Calculated properties

According to HISS, a (100) slab of Ag2Au2La (space group I4/mmm, #139) (6.0 Å thick layer) has a work function of 3.50 eV.
At the BLYP level, the (010) surface of Ti4In (space group Immm) (7.8 Å film) shows a work function of 3.45 eV.
At the HSE06 level, a (101) film of NbPd (about 9 Å thick ({111} on the underlying cubic axes), with Ta for the outermost Nb) shows a work function of 4.76 eV.
At the r²SCAN+SOC level, a (10-10) slab of Au2CuSr (space group R-3m, #166) (7.7 Å thick layer) shows a work function of 3.50 eV.
At the HSE06 level, a (10-10) slab of HfInIr (space group P-62m, #189) (22.1 Å thick layer) shows a work function of 4.22 eV.
At the r²SCAN+SOC level, a (110) slab of AgInLaMg (space group F-43m, #216) (7.7 Å thick layer) shows a work function of 3.51 eV.
According to HISS+SOC, a (100) slab of CuGe2Hf (space group P4/nmm, #129) (3.8 Å thick layer) has a work function of 4.56 eV.
According to r²SCAN+SOC, the (100) surface of SrAg3Ga2 (space group C2/m) (14.8 Å film) has a work function of 3.33 eV.
According to r2SCAN, a (11-20) slab of AgLaMgPd (space group R3m, #160) (9.3 Å thick layer) has a work function of 3.48 eV.
According to LDA, a (100) slab of AgAuPdSc (space group I-4m2, #119) (8.0 Å thick layer) has a work function of 4.21 eV.
At the r2SCAN level, the (110) surface of TaNiAl2 (space group P4/mmm) (6.0 Å film) shows a work function of 4.54 eV.
According to TM, a (100) slab of Ag4In5 (slab thickness of about 10 Å) has a work function of 4.10 eV.
At the SOGGA level, a (10-11) slab of BaGa3 (slab thickness of about 7 Å) shows a work function of 3.41 eV.
According to r²SCAN+SOC, the (10-10) surface of Ti3TaIn2 (space group P-3m1) (12.1 Å film) has a work function of 4.01 eV.
According to HSE06, a (10-10) slab of Cu2IrMg3 (space group P-3m1, #164) (11.4 Å thick layer) has a work function of 3.73 eV.
At the r²SCAN+rVV10 level, the (100) surface of Nb2Au (space group P4/nmm) (8.4 Å film) shows a work function of 3.80 eV.